ε-InSe, (0001) in-plane biaxial strain of +1.5% / PET-OMAD-S+D3(BJ) (machine-learned potential) / atomic volume: 27.9 Å³ per atom
Pd4GeSn (P-6m2) / SevenNet-l3i5 (machine-learned potential) / atomic volume: 16.4 Å³ per atom
rhombohedral NbTi4N5 (R-3m), uniaxially strained by +0.75% along [11-20] / DFT-PBE / atomic volume: 9.9 Å³ per atom
orthorhombic TaZrSiGe (Pmm2) / PET-OMAD-S (machine-learned potential) / atomic volume: 17.1 Å³ per atom
tetragonal Bi3Mg2Ba3 (P-4m2), at 3 gigapascals / PET-OMat-S (machine-learned potential) / atomic volume: 35.7 Å³ per atom
spinel MgGa2O4 (Fd-3m), -3% biaxial strain in the (001) plane / DFT-PBE / atomic volume: 10.7 Å³ per atom
orthorhombic InB7N8 (Amm2) / vdW-DF2 / atomic volume: 10.9 Å³ per atom
rhombohedral Sb2TeSe (R-3m) / DFT-PBEsol / atomic volume: 27.3 Å³ per atom
Y2CuS4 (I4/mmm) / SevenNet-0 (machine-learned potential) / atomic volume: 20.4 Å³ per atom
2H-GaSb / BLYP / atomic volume: 32.2 Å³ per atom
monoclinic ZnMgSi2O6 (Cm), (100) in-plane biaxial strain of +1.5% / DFT-PBEsol / atomic volume: 10.3 Å³ per atom
trigonal AlGaIn2N4 (P3m1), (11-20) in-plane biaxial strain of +1% / DFT-PBE / atomic volume: 13.8 Å³ per atom